Calculations on HfFeP in Pnma with PBEsol yield a formation energy of -1.15 eV/atom. Calculations on copper(I) fluoride (CuF) in Pnma with r²SCAN+U yield a formation energy of -1.21 eV/atom. With HSE06, we obtain for ordered Hf0.5Zr0.5O2 in Cmmm a formation energy of -3.58 eV/atom. Calculations on ScAlSiO5 in P2_1/c with r2SCAN yield a formation energy of -3.24 eV/atom. With r²SCAN+rVV10, we obtain for In2SnO5 in Cc a formation energy of -1.87 eV/atom. Calculations on Mn3Ga2Al2 in C2/m with r2SCAN yield a formation energy of -0.23 eV/atom. Calculations on MnFe2IrO6 in I2_12_12_1 with r²SCAN+U yield a formation energy of -1.53 eV/atom. Calculations on PrNiGe3 in Cmmm with r2SCAN yield a formation energy of -0.63 eV/atom. With r²SCAN+rVV10, we obtain for CsSrSb in P4/nmm a formation energy of -1.00 eV/atom. Calculations on BiSi2Se6 in P2_1 with r²SCAN+rVV10 yield a formation energy of -0.43 eV/atom. With r²SCAN+rVV10, we obtain for Hf2TiN4 in Pnma a formation energy of -1.87 eV/atom. With HSE06+D3, we obtain for MnSb2Se5 in P2_1/m a formation energy of -0.37 eV/atom.